Simulation summary

BEEF-vdW on rev-vdW-DF2 geometries predicts that an ordered monolayer of the aminosilane C22H49NSi (O-H* + R-SiMe2(NMe2) → O-SiMe2R* + HNMe2, R = octadecyl) on hydroxylated rutile SnO2(110), with 4.7 terminal OH and 4.7 bridging OH per nm² (remark: not checked against measurements; sensitive to the slab's thickness; a small difference, which magnifies errors) has an incremental reaction energy per added molecule (2.33 → 3.11 nm⁻², negative if exothermic) of 0.1 eV.

r2SCAN+rVV10 on rev-vdW-DF2 geometries predicts that an ordered monolayer of the phosphonic acid C6H6F9O3P (R-PO(OH)2 → RPO3H* + ½ H2, R = 1H,1H,2H,2H-perfluorohexyl) on clean Ir(111) single-crystal surface (remark: not checked against measurements; a thicker slab probably binds a little more strongly; a small difference, which magnifies errors) has an incremental reaction energy per added molecule (2.24 → 2.62 nm⁻², negative if exothermic) of -2.3 eV and an incremental reaction energy per added molecule (2.62 → 3.14 nm⁻², negative if exothermic) of -3.3 eV.

optB88-vdW on rev-vdW-DF2 geometries predicts that an ordered monolayer of the phosphonic acid C11H23O3P (R-PO(OH)2 → RPO3H* + H*, R = undec-10-enyl, H* on a surface anion) on bare AlN(10-10) (remark: not checked against measurements; a small difference, which magnifies errors; at one density or more, protons moved, so the layer isn't quite the equation's product) has an incremental reaction energy per added molecule (2.59 → 3.24 nm⁻², negative if exothermic) of -8.1 eV.